compound & symmetry & case & method & remark & formation energy [eV/atom] \\
\hline
Cd$_2$SnSiAs$_4$ & I$\bar{4}$, tetragonal & - & HSE06 & - & -0.2 \\
La$_2$PdZnO$_6$ & R$\bar{3}$, rhombohedral & - & r2SCAN & - & -2.4 \\
InGaSbN & P4/nmm, tetragonal & - & r²SCAN+SOC & - & 0.4 \\
NbVS$_5$ & P2$_1$/m, monoclinic & - & r²SCAN+D3(BJ) & - & -0.8 \\
B$_4$NP$_2$As & Cm, monoclinic & - & PBEsol & - & -0.3 \\
In$_2$Al$_2$NP$_3$ & P3m1, trigonal & - & HSE06 & - & -0.3 \\
Ag$_2$HgSnS$_4$ & I$\bar{4}$2m, tetragonal & - & r²SCAN+D3(BJ)-ATM & - & -0.4 \\
rhombohedral La2MnNiO6 & R-3 & - & r2SCAN & - & -2.8 \\
ScCu$_4$Ga & F$\bar{4}$3m, cubic & - & MS2 & - & -0.3 \\
LiBa$_2$AgSb$_2$ & P$\bar{6}$m2, hexagonal & - & PET-MAD-S 1.6 (machine-learned potential) & - & -1.1 \\
Ag$_5$InSb & P4/mmm, tetragonal & - & WC & - & 0.1 \\
TaTiB$_4$ & Pmmm, orthorhombic & 1 + 1 superlattice & RPA@r²SCAN & - & -0.9 \\
Ba$_2$Mg$_3$Ge & R$\bar{3}$m, rhombohedral & - & AM05 & - & -0.2 \\
InGaSb2 & I-42d & - & HSE06 & - & -0.2 \\
Rh$_8$PdPt & P4/m, tetragonal & - & r²SCAN+SOC & - & 0.0 \\
Ti$_4$AuGaC$_2$ & P$\bar{6}$m2, hexagonal & - & MS2 & - & -0.8 \\
CsBiS2 & R3m & - & HSE06 & - & -0.8 \\
Fe$_3$GeAl$_2$ & P4/mmm, tetragonal & - & LDA & - & -0.4 \\
LaY$_3$C$_8$ & Immm, orthorhombic & - & vdW-DF2 & doubtful: it includes the strain energy of another functional's geometry & -0.5 \\
SrCu2P & I-4m2 & - & r²SCAN+rVV10 & doubtful: it includes the strain energy of another functional's geometry & -0.5 \\
WAgPtNi & I$\bar{4}$m2, tetragonal & - & r2SCAN & - & 0.3 \\
V$_5$Mo & C2/m, monoclinic & - & PET-OMat-S (machine-learned potential) & - & 0.0 \\
PdTe$_2$Se$_3$ & Pm, monoclinic & - & PBEsol & - & -0.2 \\
Cu2HgSnS3Te & Cm & - & r2SCAN & - & -0.3 \\
Sr2ZrTiO6 & C2/m & - & AM05 & doubtful: it includes the strain energy of another functional's geometry & -3.3 \\
Cs$_2$Na$_2$Mg$_4$Sb$_3$As & I4mm, tetragonal & - & r²SCAN+rVV10 & doubtful: it includes the strain energy of another functional's geometry & -0.7 \\
TaCuGaAl & Pmmm, orthorhombic & - & SCAN & doubtful: it includes the strain energy of another functional's geometry & -0.3 \\
RbBaSbCl$_6$ & P312, trigonal & - & HSE06 & - & -1.8 \\
Mg$_2$Cu$_3$S$_4$Te & R3m, rhombohedral & - & LDA & doubtful: it includes the strain energy of another functional's geometry & -0.5 \\
Al$_6$P$_2$AsSb$_3$ & P3m1, trigonal & - & r2SCAN & - & -0.4 \\
Ti$_5$MoC$_3$N$_3$ & P3m1, trigonal & - & PET-MAD-S 1.6 (machine-learned potential) & - & -1.3 \\
In2SeCl4 & I4/mmm & - & r2SCAN & - & -0.7 \\